formula & space group & method & Fe–neighbour distance averaged over the 6 closest atoms [angstrom] & Mo–neighbour distance averaged over the 6 closest atoms [angstrom] \\
\hline
Ta₂Fe₂MoNi & C2/m & DFT (r2SCAN) & 2.440 & 2.442 \\